Simulation summary

Crystal & Space group & Case & Functional & Remark & Result \\
\hline
Ge4 S2 Se1 Te1 & Pm, #6 & - & rev-vdW-DF2 & doubtful & mean electron mass 0.25 m_e \\
spinel ZnGa2O4 & - & neutral zinc-on-gallium antisite (ZnGa), 28-atom cell & DFT (PBEsol) & - & net spin moment of the cell 0.994 μB; largest spin moment on one atom 0.128 μB \\
Ba3 Ga1 N3(0001) & P63/m, #176 & 8.5 Å film & PBE0@PBE & - & theoretical smallest direct gap 2.310 eV \\
Ag3 Au1 Cu8 Sn4 & Cm, #8 & lithium-for-silver substitution (LiAg) (next to 1 Ag, 7 Cu and 4 Sn), 1 in 6 & DFT (PBE) & - & substitution energy -0.81 eV \\
delafossite PdCoO2(11-20) & - & 5.6 Å film & r2SCAN meta-GGA & doubtful: it includes the strain energy of another functional's geometry & surface energy 1.87 J/m2 \\
PtSeTe & P3m1 & (11-20) surface, 5.9 Å film & DFT (PBE) & - & surface energy 0.68 J/m2 \\
Hg2 K1 & - & (110)-oriented slab, about 9 Å thick, with Ag for the outermost Hg & WC & doubtful & density of states within about 0.2 eV of the Fermi level 0.413 states/eV per atom \\
B4 Rb4 S3 Se9 & P1, #1 & - & DFT-LDA & - & volume 24.2 Å³/atom \\
SnGeSi8C10 & Pm & - & vdW-DF-cx & - & mean electron mass 0.33 m_e \\
As2 P1 Pd4 Sb1 Sr2 & P4mm, #99 & - & DFT (PBE) & - & lattice constant a 4.427 Å; lattice constant c 10.57 Å \\
Al2 As2 Ga1 N1(100) & Imm2, #44 & 7.6 Å film & r2SCAN+D3(BJ) & doubtful: it includes the strain energy of another functional's geometry & surface energy 0.84 J/m2 \\
FeSi-type OsSi & P213, #198 & cobalt-for-osmium substitution (CoOs), 25% Co & r2SCAN meta-GGA & - & net spin moment of the cell 1 μB; largest spin moment on one atom 1.159 μB \\